DFT results

BaPbF6 in R-3m, O substituting for F, 8.33% O; DFT (PBEsol); computed energy gap between occupied and unoccupied states: 0.901 eV
orthorhombic ScAgSnS4 in No. 74, germanium-for-tin substitution, 1 in 4; HSE06 hybrid DFT; computed energy gap between occupied and unoccupied states: 0.770 eV
monoclinic ordered Ga0.25Al0.75As in No. 8, germanium-for-gallium substitution (site 1 of 2), 1 in 4; HSE06 hybrid DFT; computed energy gap between occupied and unoccupied states: 0.000 eV
rhombohedral GeSi5 in No. 146, neutral germanium vacancy defect (site 1 of 2), 48-atom cell; HSE06 hybrid DFT; computed energy gap between occupied and unoccupied states: 0.000 eV; net spin magnetization integrated over the cell: 2 Bohr magnetons; largest local spin magnetic moment μ_spin: 0.276 Bohr magnetons
monoclinic SrSe2 in No. 15, neutral strontium interstitial, 24-atom cell; DFT-LDA; computed energy gap between occupied and unoccupied states: 0.000 eV
rhombohedral LiScHf2O6 in No. 146, cobalt-for-lithium substitution, 1 in 4; RS-DDH; computed energy gap between occupied and unoccupied states: 3.265 eV; net spin magnetization integrated over the cell: 2 Bohr magnetons; largest local spin magnetic moment μ_spin: 1.981 Bohr magnetons
NaAuS2O8 in P21/c, neutral S-on-Au antisite, 48-atom cell; PBEsol0; computed energy gap between occupied and unoccupied states: 3.248 eV; net spin magnetization integrated over the cell: 1 Bohr magnetons; largest local spin magnetic moment μ_spin: 0.265 Bohr magnetons
orthorhombic ZnSiO3 (zinc metasilicate) in No. 72, iron-for-silicon substitution, 1 in 8; DD-RSH-CAM; computed energy gap between occupied and unoccupied states: 4.331 eV; net spin magnetization integrated over the cell: 4 Bohr magnetons; largest local spin magnetic moment μ_spin: 4.059 Bohr magnetons